DFT results

B3LYP-D4/C-PCM predicts that the aqueous cleavage of the Ga-O bond of Ga(OH)F(H2O)-OGa(OH)2(H2O) (a cluster model of Ga2O3) by H2O2 (keeping its O-O bond) (3 further explicit waters, etchant at 1 mol/L, a path on which the metal first binds the new group) (remark: this method missed its lab check; the metal has fewer neighbors than in many solids, so may react far more easily than its film; the metal may hold too few waters; ωB97M-V's barriers on metals are below measured ones; forms with a further bridge, which can be much lower, were left out) has a free energy difference at 25 °C between the two points that fix the ωB97M-V barrier (upper minus lower) of 46.1 kJ mol⁻¹.

B3LYP-D4/C-PCM predicts that the aqueous cleavage of the Si-N bond of SiF3-NHSiH3 (a cluster model of silicon nitride) by NH3 (3 further explicit waters, etchant at 1 mol/L, associative path) (remark: this method missed its lab check; ωB97M-V's Si-N barriers are far below those from measured etch rates) has a free energy difference at 25 °C between the two points that fix the ωB97M-V barrier (upper minus lower) of 56.3 kJ mol⁻¹.

B3LYP-D4/C-PCM gives the Si–Ge oxidation reaction between HO2⁻ and the SiH2(OH)–Ge(GeH3)3 molecular cluster model of SiGe in aqueous solution (1 M etchant, +3 explicit H2O, multi-step oxidation) (remark: this method missed its lab check; ωB97M-V's barriers for Ge and SiGe are far above those from measured etch rates) a free energy difference at 25 °C between the two points that fix the ωB97M-V barrier (upper minus lower) of 41.3 kJ mol⁻¹.

B3LYP-D4/C-PCM gives the breaking of the Ge-Si bond in a cluster model of SiGe, GeH(GeH3)2-SiH3, on reaction with HF2⁻ in the aqueous phase (3 more waters included explicitly, 1 mol dm⁻³ etchant, proceeds directly with no adduct) (remark: this method missed its lab check; ωB97M-V's barriers for Ge and SiGe are far above those from measured etch rates) a free energy difference at 25 °C between the two points that fix the ωB97M-V barrier (upper minus lower) of 184.3 kJ mol⁻¹.

B3LYP-D4/C-PCM predicts that the wet-etch step in which aqueous F⁻ breaks the Ge-H bond of the germanium model cluster GeH2(GeH3)-H (3 more waters included explicitly, 1 mol dm⁻³ etchant, proceeds directly with no adduct) (remark: this method missed its lab check; ωB97M-V's barriers for Ge and SiGe are far above those from measured etch rates) has a free energy difference at 25 °C between the two points that fix the ωB97M-V barrier (upper minus lower) of 173.4 kJ mol⁻¹.

B3LYP-D4/C-PCM gives the wet-etch step in which NH3 in water breaks the Al-N bond of the AlN cluster model Al(OH)2(H2O)-NHAl(OH)2(H2O) (3 extra explicit H2O, [etchant] = 1 M, incoming ligand coordinates to the metal first) (remark: this method missed its lab check; the metal has fewer neighbors than in many solids, so may react far more easily than its film; the metal may hold too few waters; ωB97M-V's barriers on metals are below measured ones; forms with a further bridge, which can be much lower, were left out) a free energy difference at 25 °C between the two points that fix the ωB97M-V barrier (upper minus lower) of 72.2 kJ mol⁻¹.

B3LYP-D4/C-PCM predicts that InF2(H2O)–OIn(OH)2(H2O) + H2O (aqueous In–O cleavage, In2O3 cluster model) (hydrolytic cleavage in neat water with 3 additional explicit waters) (remark: this method missed its lab check; the metal has fewer neighbors than in many solids, so may react far more easily than its film; the metal may hold too few waters; ωB97M-V's barriers on metals are below measured ones; forms with a further bridge, which can be much lower, were left out) has a free energy difference at 25 °C between the two points that fix the ωB97M-V barrier (upper minus lower) of 45.5 kJ mol⁻¹.

B3LYP-D4/C-PCM gives Ge–Ge scission by HF in aqueous media (germanium modeled as the GeH2F–GeH3 cluster) (extra explicit waters: 3, etchant: 1 M, mechanism: associative) (remark: this method missed its lab check; ωB97M-V's barriers for Ge and SiGe are far above those from measured etch rates) a free energy difference at 25 °C between the two points that fix the ωB97M-V barrier (upper minus lower) of 150.4 kJ mol⁻¹.

B3LYP-D4/C-PCM gives the wet-etch step in which NH3 in water breaks the Ge-O bond of the GeO2 cluster model Ge(OH)3-OGe(OH)3 (extra explicit waters: 3, etchant: 1 M, mechanism: associative) (remark: this method missed its lab check) a free energy difference at 25 °C between the two points that fix the ωB97M-V barrier (upper minus lower) of 52.0 kJ mol⁻¹.

B3LYP-D4/C-PCM predicts that the breaking of the Si-Ge bond in a cluster model of SiGe, SiH2(OH)-Ge(GeH3)3, on reaction with OH⁻ in the aqueous phase (extra explicit waters: 3, etchant: 1 M, mechanism: associative) (remark: this method missed its lab check; ωB97M-V's barriers for Ge and SiGe are far above those from measured etch rates) has a free energy difference at 25 °C between the two points that fix the ωB97M-V barrier (upper minus lower) of 63.7 kJ mol⁻¹.

B3LYP-D4/C-PCM gives H2O2-mediated oxidation of the silicon model compound SiH2(SiH3)–H at the Si–H bond in aqueous solution (single-step oxidation in 1 M etchant, 3 extra water molecules treated explicitly) (remark: this method missed its lab check) a free energy difference at 25 °C between the two points that fix the ωB97M-V barrier (upper minus lower) of 139.8 kJ mol⁻¹.

B3LYP-D4/C-PCM predicts that the aqueous cleavage of the Si-O bond of SiF2-O in the ring SiF2O(SiH2O) (a cluster model of strained SiO2) by HF2⁻ (3 further explicit waters, etchant at 1 mol/L, associative path) (remark: this method missed its lab check) has a free energy difference at 25 °C between the two points that fix the ωB97M-V barrier (upper minus lower) of 42.0 kJ mol⁻¹.

B3LYP-D4/C-PCM predicts that H3PO4-facilitated water attack on cluster-modeled SiGe (SiH2(GeH3)-GeH3) with Si-Ge bond rupture in an aqueous medium (3 more waters included explicitly, 1 mol dm⁻³ etchant, proceeds directly with no adduct) (remark: this method missed its lab check; ωB97M-V's barriers for Ge and SiGe are far above those from measured etch rates) has a free energy difference at 25 °C between the two points that fix the ωB97M-V barrier (upper minus lower) of 143.0 kJ mol⁻¹.

B3LYP-D4/C-PCM gives the wet-etch step in which HBr in water breaks the Al-Sb bond of the AlSb cluster model Al(OH)2(H2O)-SbH2 (3 extra explicit H2O, [preassociated etchant] = 1 M, via initial coordination of the entering group to the metal) (remark: this method missed its lab check; the metal has fewer neighbors than in many solids, so may react far more easily than its film; the metal may hold too few waters; ωB97M-V's barriers on metals are below measured ones) a free energy difference at 25 °C between the two points that fix the ωB97M-V barrier (upper minus lower) of 55.5 kJ mol⁻¹.

B3LYP-D4/C-PCM gives the wet-etch step in which HF in water breaks the Zr-O bond of the ZrO2 cluster model Zr(OH)3-OZr(OH)3 (3 extra explicit H2O, [etchant] = 1 M, incoming ligand coordinates to the metal first) (remark: this method missed its lab check; the metal has fewer neighbors than in many solids, so may react far more easily than its film; the metal may hold too few waters; ωB97M-V's barriers on metals are below measured ones; forms with a further bridge, which can be much lower, were left out) a free energy difference at 25 °C between the two points that fix the ωB97M-V barrier (upper minus lower) of 49.9 kJ mol⁻¹.

B3LYP-D4/C-PCM gives Si–O bond cleavage in Si(OH)3-OSi(OH)3 (a cluster model of SiO2) by H2O2 in aqueous solution with the reagent's O–O bond left intact (extra explicit waters: 3, etchant: 1 M, mechanism: associative) (remark: this method missed its lab check) a free energy difference at 25 °C between the two points that fix the ωB97M-V barrier (upper minus lower) of 77.2 kJ mol⁻¹.

B3LYP-D4/C-PCM gives Si-H cleavage by HF(aq) in SiHF2-H (extra explicit waters: 3, etchant: 1 M, mechanism: associative) (remark: this method missed its lab check) a free energy difference at 25 °C between the two points that fix the ωB97M-V barrier (upper minus lower) of 69.4 kJ mol⁻¹.

B3LYP-D4/C-PCM gives the aqueous cleavage of the Si-O bond of Si(CH3)(OH)2-OSiH3 (a cluster model of a low-k organosilicate) by NH2OH (by its O) (3 further explicit waters, etchant at 1 mol/L, associative path) (remark: this method missed its lab check) a free energy difference at 25 °C between the two points that fix the ωB97M-V barrier (upper minus lower) of 98.9 kJ mol⁻¹.

B3LYP-D4/C-PCM predicts that GeH2(OH)–SnH3 + H2O (aqueous Ge–Sn cleavage, GeSn cluster model) (pure water, 3 explicit water molecules added, direct reaction, no adduct formed) (remark: this method missed its lab check) has a free energy difference at 25 °C between the two points that fix the ωB97M-V barrier (upper minus lower) of 118.7 kJ mol⁻¹.

B3LYP-D4/C-PCM predicts that the aqueous cleavage of the Ga-O bond of [Ga(OH)3-OSi(OH)3]⁻ (a cluster model of a silicate of Ga) by HF (3 further explicit waters, etchant at 1 mol/L, a path on which the metal first binds the new group) (remark: this method missed its lab check; the metal has fewer neighbors than in many solids, so may react far more easily than its film; the metal may hold too few waters; ωB97M-V's barriers on metals are below measured ones; forms with a further bridge, which can be much lower, were left out) has a free energy difference at 25 °C between the two points that fix the ωB97M-V barrier (upper minus lower) of 53.0 kJ mol⁻¹.

B3LYP-D4/C-PCM gives the aqueous cleavage of the B-O bond of B(OH)2-OSi(OH)3 (a cluster model of borosilicate glass) by H2O2 (keeping its O-O bond) (3 further explicit waters, etchant at 1 mol/L, associative path) (remark: this method missed its lab check) a free energy difference at 25 °C between the two points that fix the ωB97M-V barrier (upper minus lower) of 47.9 kJ mol⁻¹.

B3LYP-D4/C-PCM gives aqueous Si–N bond cleavage in SiF3-NHSiH3 (Si3N4 cluster model) by H2O with the assistance of NH3 (extra explicit waters: 3, etchant: 1 M, mechanism: associative) (remark: this method missed its lab check; ωB97M-V's Si-N barriers are far below those from measured etch rates) a free energy difference at 25 °C between the two points that fix the ωB97M-V barrier (upper minus lower) of 29.3 kJ mol⁻¹.

B3LYP-D4/C-PCM predicts that the aqueous oxidation of the Si-Si bond of Si(OH)3-SiH3 (a cluster model of silicon) by H2O2 with F⁻ (1 mol dm⁻³ preassociated etchant, 3 further water molecules treated explicitly, oxidation in more than one elementary step) (remark: this method missed its lab check) has a free energy difference at 25 °C between the two points that fix the ωB97M-V barrier (upper minus lower) of 67.5 kJ mol⁻¹.

B3LYP-D4/C-PCM gives Si-N bond breaking by HF(aq) plus H3O⁺(aq) in SiCN modeled as a Si(OH)3-N(CH3)2 cluster (microsolvated by 3 additional H2O, c(preassociated etchant) = 1 mol/L, associative path) (remark: this method missed its lab check; ωB97M-V's Si-N barriers are far below those from measured etch rates) a free energy difference at 25 °C between the two points that fix the ωB97M-V barrier (upper minus lower) of 27.5 kJ mol⁻¹.

B3LYP-D4/C-PCM predicts that the aqueous cleavage of the Si-H bond of SiH(SiH3)2-H (a cluster model of silicon) by HF2⁻ (1 further explicit water, etchant at 1 mol/L, associative path) (remark: this method missed its lab check; B3LYP-D4 and ωB97M-V disagree, so the saddle may be misplaced; with so few waters the separated reactants lie too high, so the etchant seems too reactive) has a free energy difference at 25 °C between the two points that fix the ωB97M-V barrier (upper minus lower) of 115.6 kJ mol⁻¹.

B3LYP-D4/C-PCM predicts that acidic Si–C hydrolysis (cluster: SiF3-CH3, model for: low-k SiCOH, etchant: aq. H3O⁺) (1 further explicit water, etchant at 1 mol/L, associative path) (remark: this method missed its lab check; with so few waters the separated reactants lie too high, so the etchant seems too reactive) has a free energy difference at 25 °C between the two points that fix the ωB97M-V barrier (upper minus lower) of 216.5 kJ mol⁻¹.

B3LYP-D4/C-PCM predicts that the aqueous oxidation of the Si-Si bond of SiH-Si at a corner of a ten-atom cage cut from silicon and capped with H, as on a (111) face (a cluster model of silicon) by HO2⁻ (1 M etchant, +3 explicit H2O, multi-step oxidation) (remark: this method missed its lab check) has a free energy difference at 25 °C between the two points that fix the ωB97M-V barrier (upper minus lower) of 58.6 kJ mol⁻¹.

B3LYP-D4/C-PCM gives the aqueous cleavage of the Si-O bond of Si-OH at a corner of the cube Si8O12, whose other corners bear H (a cluster model of SiO2) by HF with H3O⁺ (microsolvated by 3 additional H2O, c(preassociated etchant) = 1 mol/L, associative path) (remark: this method missed its lab check) a free energy difference at 25 °C between the two points that fix the ωB97M-V barrier (upper minus lower) of 75.8 kJ mol⁻¹.

B3LYP-D4/C-PCM predicts that the aqueous cleavage of the Si-N bond of Si(NHSiH3)(NH2)2-NH2 (a cluster model of silicon nitride) by HF (3 further explicit waters, etchant at 1 mol/L, associative path) (remark: this method missed its lab check; ωB97M-V's Si-N barriers are far below those from measured etch rates) has a free energy difference at 25 °C between the two points that fix the ωB97M-V barrier (upper minus lower) of 12.1 kJ mol⁻¹.

B3LYP-D4/C-PCM predicts that the reaction of HF(aq) with the low-k SiOCH model cluster SiF3-CH3 that cleaves the Si–C bond (no further explicit waters, etchant at 1 mol/L, direct path with no adduct) (remark: this method missed its lab check) has a free energy difference at 25 °C between the two points that fix the ωB97M-V barrier (upper minus lower) of 182.8 kJ mol⁻¹.

B3LYP-D4/C-PCM gives the breaking of the W-O bond in a cluster model of WO3, WO2(OH)-OWO2OH, on reaction with HF2⁻ in the aqueous phase (3 extra explicit H2O, [etchant] = 1 M, incoming ligand coordinates to the metal first) (remark: this method missed its lab check; rough, as its top isn't a saddle; the metal has fewer neighbors than in many solids, so may react far more easily than its film; the metal may hold too few waters; ωB97M-V's barriers on metals are below measured ones; forms with a further bridge, which can be much lower, were left out) a free energy difference at 25 °C between the two points that fix the ωB97M-V barrier (upper minus lower) of 36.8 kJ mol⁻¹.

B3LYP-D4/C-PCM gives aqueous-phase rupture of the Si–O linkage in Si(OH)2F-OSiH3, a cluster mimicking SiO2, by a pair of HF molecules (microsolvated by 3 additional H2O, c(preassociated etchant) = 1 mol/L, associative path) (remark: this method missed its lab check) a free energy difference at 25 °C between the two points that fix the ωB97M-V barrier (upper minus lower) of 54.2 kJ mol⁻¹.